DFT results

Calculations on an In atom (neighbours O at 2.10, 2.13, 2.19, 2.27 and 2.45 Å; H at 1.99 Å; nearest metal Ga at 3.00 Å; 1.99 Å from the defect) at an O vacancy holding one H (charge 0; as H on metal; the missing O was bonded to 1 In and 2 Ga; nearest metals Ga at 1.6 Å, Ga at 1.9 Å, In at 2.5 Å, Zn at 3.3 Å and In at 3.5 Å) in amorphous oxide with a metal composition of In:Ga:Zn = 1:3:2 with r²SCAN (remark: not checked against measurements; a learned potential made the glass; it may ionize in a larger cell; this method's Ga and In couplings were 30 to 70% too small in two measured radicals; the isotropic part lacks core polarization; this form is never the stable one in HSE06) yield an isotropic hyperfine constant A$_{iso}$ of ¹¹⁵In of 776 MHz, a principal value of A(¹¹⁵In) with the smallest magnitude of 742 MHz, a ¹¹⁵In hyperfine coupling tensor principal component (intermediate in magnitude) of 742 MHz and a ¹¹⁵In HFCC (largest-magnitude principal component) of 844 MHz.

Calculations on an In atom (neighbours O at 2.08, 2.18, 2.23, 2.28 and 2.33 Å; nearest metal Zn at 3.03 Å; 2.13 Å from the defect) with the most spin in its sphere at an O vacancy (charge +1; the missing O was bonded to 2 In and 2 Zn; nearest metals Zn at 1.9 Å, In at 2.1 Å, In at 2.4 Å, Ga at 3.0 Å and Zn at 3.4 Å) in InGaZnO$_4$ in the amorphous state with LAK on r2SCAN geometries (remark: not checked against measurements; a learned potential made the glass; it may ionize in a larger cell; the isotropic part lacks core polarization; this form is never the stable one in HSE06) yield an isotropic hyperfine constant A$_{iso}$ of ¹¹⁵In of 1799 MHz, a principal value of A(¹¹⁵In) with the smallest magnitude of 1729 MHz, a ¹¹⁵In hyperfine coupling tensor principal component (intermediate in magnitude) of 1731 MHz and a ¹¹⁵In HFCC (largest-magnitude principal component) of 1937 MHz.

With LAK on r2SCAN geometries, we obtain for an In atom (neighbours O at 2.09, 2.13, 2.15, 2.20 and 2.22 Å; nearest metal Zn at 2.95 Å; 4.9 Å from the defect) at an O vacancy (charge +1; the missing O was bonded to 2 In and 2 Zn; nearest metals In at 2.0 Å, Zn at 2.1 Å, In at 2.2 Å, Zn at 2.9 Å and Zn at 3.5 Å) in a-InZnO (In:Zn = 1:2) (remark: not checked against measurements; a learned potential made the glass; it may ionize in a larger cell; the isotropic part lacks core polarization; this form is never the stable one in HSE06) an isotropic hyperfine constant A$_{iso}$ of ¹¹⁵In of 87.0 MHz, a principal value of A(¹¹⁵In) with the smallest magnitude of 86.0 MHz, a ¹¹⁵In hyperfine coupling tensor principal component (intermediate in magnitude) of 86.0 MHz and a ¹¹⁵In HFCC (largest-magnitude principal component) of 90.0 MHz.

Calculations on an In atom (neighbours O at 2.09, 2.10, 2.12, 2.23 and 2.36 Å; nearest metal In at 3.07 Å; 4.68 Å from the defect) at an O vacancy (charge +1; the missing O was bonded to 3 In and 1 Ga; nearest metals Ga at 1.8 Å, In at 2.3 Å, In at 2.4 Å, In at 3.2 Å and In at 3.7 Å) in amorphous In-Ga oxide (In:Ga = 3:1) with LAK on r2SCAN geometries (remark: not checked against measurements; a learned potential made the glass; it may ionize in a larger cell; the isotropic part lacks core polarization; this form is never the stable one in HSE06) yield an isotropic hyperfine constant A$_{iso}$ of ¹¹⁵In of 110 MHz, a principal value of A(¹¹⁵In) with the smallest magnitude of 106 MHz, a ¹¹⁵In hyperfine coupling tensor principal component (intermediate in magnitude) of 107 MHz and a ¹¹⁵In HFCC (largest-magnitude principal component) of 116 MHz.